Calculated properties

Formula  Space group  Case  Functional  Remark  Result
amorphous LaAlO3 network  -  one Ne atom, at one cell's bottleneck, in a ring of 2 Al, 2 La and 4 O atoms, centred 1.35 Å from the nearest atom of the undisturbed glass, closest contact Ne to O 2.32 Å  rev-vdW-DF2 on r2SCAN+rVV10 geometries  not checked against measurements; a learned potential made the glass; bonds of the glass change; the top is approximate, as no saddle converged  gas permeation barrier, taken as the maximum insertion energy along the easiest path through the glass with respect to the free gas 2.19 eV; diffusion energy barrier ΔE_diff (top of the easiest pathway through the glass, with the lowest-energy site as zero) 1.74 eV
monoclinic zirconia  -  Cl_O–Si_Zr, charge 0, spin 1/2, on the O site with 3 Zr at a mean 2.09 Å, about C1 symmetry, nucleus: Zr with 7 O at 2.05 to 2.32 Å, 5.65 Å from the atom with the most spin  PBEsol on HSE06 geometries  this charge is never the stable one  net spin within the atom's Voronoi cell 0.012 electrons
α-alumina  No. 167  Si_Al–O_i, charge +1, C1 symmetry  PBEsol at r2SCAN's lattice  -  average Si–O bond length over 2 bonds to the defect Si 1.688 angstrom; bond length r(O–O) in the defect center 1.416 angstrom
Al(CH3)2Cl(ads) → Al(CH3)Cl(ads) + CH3(ads) on Al3Ti(110) (Al termination, Br precoverage 8.6 nm⁻²)  -  1.4 nm² cell  optB88-vdW//rev-vdW-DF2  the same calculation in rev-vdW-DF2 missed its lab check on clean surfaces' barriers; the layer has a lower arrangement that the search missed; counts from the reactant's rearranged layer; the top may be too high, as its layer is in a higher form than the reactant's; may include a further rebuilding of the surface; a lower path, on which other bonds change too, may exist; only an estimate, as no saddle converged  ETS − E(gas-phase reactant) 4.34 eV
protonolysis reaction W(NH2)F5(g) + NH3(g) → W(NH2)2F4(g) + HF(g)  -  -  ωB97X-D3(BJ) (ωB97X-V for some structures)  -  activation entropy at 298 K and 1 bar relative to the separated reactants on the singlet surface -162.4 J/(mol K); vibrational zero-point component of Δ‡H on the singlet PES referenced to the separated reactants 7.1 kJ/mol
gaseous Pt(OH)(dmap)  -  name: (1-dimethylamino-2-propoxo)(hydroxo)platinum  ωB97M-V//ωB97X-D3(BJ)  -  Pt 5d contribution to the orbital from which the electron is removed in vertical ionisation 52 %; O 2p contribution to the orbital from which the electron is removed in vertical ionisation 37 %; Pt 6s contribution to the orbital from which the electron is removed in vertical ionisation 6 %; hole-orbital RMS radius (vertical ionisation) 1.6 angstrom
H diffusion along the Σ5 (001) twist grain boundary in bcc Mo  -  -  r2SCAN meta-GGA  this method missed its lab check  H_i migration barrier, [310] direction 0.37 eV; H_i migration barrier, [-130] direction 0.37 eV
amorphous oxide with a metal composition of In:Ga:Zn = 10:1:1  -  In atom (neighbours O at 2.13, 2.17, 2.27 and 2.34 Å; H at 1.84 and 1.87 Å; nearest metal In at 2.96 Å; 1.81 Å from the defect) at an O vacancy holding two H (charge 0; as two H on metals; the missing O was bonded to 2 In and 1 Ga; nearest metals In at 1.8 Å, In at 2.1 Å, Ga at 2.9 Å, In at 3.2 Å and In at 3.5 Å)  LAK ΔSCF on r2SCAN geometries  not checked against measurements; a learned potential made the glass  ΔEB(In 3d) with respect to the pristine-film In average 0.05 eV
bilayer of HfSSe (S-Hf-Se from the bottom) in AbC AbC stacking  -  sites lettered from the bottom, anions in capitals  DFT-LDA  not checked against measurements  vacuum-aligned VBM (upper-side vacuum) -5.805 eV; conduction band edge with respect to the vacuum level above the slab -5.393 eV
amorphous In-Ga-Zn oxide (In:Ga:Zn = 1:2:1)  -  Zn atom (bonded to 4 O; 3.69 Å from the defect) at an O vacancy holding one H (charge +1; as H on metal; the missing O was bonded to 1 In, 1 Ga and 1 Zn; nearest metals Zn at 2.0 Å, Ga at 2.0 Å, In at 2.9 Å, Ga at 3.1 Å and Ga at 3.2 Å)  LAK on r2SCAN geometries  such values missed their lab check; a learned potential made the glass  ⁶⁷Zn NQCC (C_Q) 45.9 MHz
gaseous SiI(OMe)2  -  name: iododimethoxosilicon  binary-encounter-Bethe (BEB) theory on G0W0 levels//ωB97X-D3(BJ)  this method missed its lab check  maximum total electron-impact ionization cross section 17.8 Å²
Ge(100)-(2×1) with each dimer carrying OH on one atom and H on the other, OH always on the same side of the row  -  reaction O-H* + Si2Cl6 → O-Si(SiCl3)Cl2* + HCl (first ligand exchange; SiCl3 = trichlorosilyl), 1.28 nm² cell  transition-state theory on r2SCAN+rVV10  this method missed its lab check on barriers; a barrierless path may exist; a lower path may exist  log10 of the surface reaction rate constant in s⁻¹, starting from the adsorbed state, at 400 °C 10.1
Ga-Zn-O in the amorphous phase (Ga:Zn at. ratio 1:5)  -  Ga atom (bonded to 4 O; 3.71 Å from the defect) at interstitial H (charge -1; as a hydroxyl; nearest metals Zn at 2.5 Å, Zn at 2.5 Å, Zn at 2.8 Å, Zn at 2.9 Å and Ga at 3.0 Å)  r2SCAN meta-GGA  not checked against measurements; a learned potential made the glass; metals trap two of the electrons, and in HSE06 such forms are almost never as stable as charge +1; includes a lasting rearrangement of the glass; without the cell's charged background, about 0.2 eV higher per unit of positive charge; with the core hole its sign may differ  Ga 1s binding energy shift in the initial-state approximation, relative to the Ga mean in the pristine film -0.08 eV; ΔEB(Ga 1s, initial state) with respect to the same site in the defect-free cell 0.14 eV
the gas-phase ligand exchange HfH3F + BH3 → HfH4 + BH2F  -  -  r2SCAN-D4//ωB97X-D3(BJ)  not checked against measurements  ΔHr(T = 298 K) 108.7 kJ/mol
fluorine-passivated wurtzite ZnO(10-10) with 11.9 fluorine atoms per nm²  -  ligand transfer F* + Al(NMe2)3 → NMe2* + AlF(NMe2)2, which hands NMe2 to a top Zn atom (originally bonded to 4 F and 1 O), 1.34 nm² cell  r2SCAN+rVV10  not checked against measurements; the surface is metastable, as it has a lower form  E_rxn, isolated reactants to isolated products -1.08 eV; reaction energy with the surface in its lowest-energy configuration found, separated reactants to separated products -1.22 eV
reaction Ni(tmeda)Cl* + Al(CH3)3Cl* → Ni(tmeda)(CH3)Cl* + Al(CH3)2Cl* on Ni(111)  -  tmeda: tetramethylethylenediamine  RPBE//rev-vdW-DF2  this method puts whole depositions too far uphill; a bond is so stretched that an adsorbate may be little more than its pieces; a pose with a barely broken bond is lower  energy of reaction with all species adsorbed separately 0.63 eV
dissociation of adsorbed NH3 into adsorbed NH2 and H on Al/Co-terminated CoAl(110) with 3.3 preadsorbed I atoms per nm²  -  0.91 nm² cell  rev-vdW-DF2  not checked against measurements  energy of reaction with all species adsorbed separately -0.52 eV
surface reaction N2O* → N2* + O* over Rh(111) in the presence of 1.9 adsorbed acac groups per nm²  -  1.57 nm² cell, acac: acetylacetonate  harmonic transition-state theory on r2SCAN+rVV10//rev-vdW-DF2  the same calculation in rev-vdW-DF2 missed its lab check on clean surfaces' barriers; the slab's lower magnetic state isn't used  log10 k_fwd (s⁻¹) at 200 °C 12.1; log10 k_fwd (s⁻¹) at 300 °C 12.3; log10 k_fwd (s⁻¹) at 400 °C 12.5; log10 of the reverse rate coefficient in s⁻¹ per surface site at 300 °C, for unit coverages of the reacting species -11.4; decadic logarithm of the reactive sticking coefficient at 300 °C in the absence of blocking by the layer 0.0
gas-phase protolysis Ta((CH3)3CN)(N(CH3)2)3 + H2O2 → Ta((CH3)3CN)(N(CH3)2)2(OOH) + HN(CH3)2  -  -  ωB97X-D3(BJ)  -  reaction entropy change ΔS at 298 K and a pressure of 1 bar 8.5 J/(mol K); ΔZPE of reaction 5.5 kJ/mol
hafnium diboride (HfB2)  No. 191  vanadium diffusion via vacancies, on Hf's site, paired with a vacancy of Hf  optB86b-vdW on r2SCAN geometries  not checked against measurements; may not be converged with the cell's size  Eb(solute–vacancy), with Eb > 0 for attraction 0.32 eV
molybdenum phosphide (MoP)  No. 187  Ge_Mo defect  optB86b-vdW on r2SCAN geometries  not checked against measurements  defect formation energy of dissolved Ge, chemical potentials fixed by bulk Ge and bulk Mo 3.86 eV
rutile tin dioxide  -  Mn_Sn defect, charge -1, spin 2, about C2h symmetry, nucleus: O with 2 Sn at 2.04 Å and 1 Mn at 2.05 Å, 2.05 Å from the atom with the most spin, mean of 2 alike  r2SCAN on HSE06 geometries  -  ¹⁷O quadrupolar coupling constant CQ 6.28 MHz; net spin within the atom's Voronoi cell 0.026 electrons
the reaction SiH3CH3* → CH3* + SiH3* on Si-terminated PtSi(011) (axes b < a < c) precovered with 4.4 PF3 per nm²  -  1.58 nm² cell  optB88-vdW//rev-vdW-DF2  the same calculation in rev-vdW-DF2 missed its lab check on clean surfaces' barriers; the layer rearranges into a lower form than its reference; counts from the reactant's rearranged layer; the search may have missed a lower arrangement of the layer  barrier height from the adsorbed reactant to the transition state 1.35 eV
clean Nb(110) surface after uptake of 9.8 Br atoms/nm²  -  removal of one surface atom as NbBr3(g), 0.92 nm² cell  r2SCAN+rVV10  not checked against measurements; an upper bound  removal energy of the most easily removed site found, with surface species providing any ligands 4.59 eV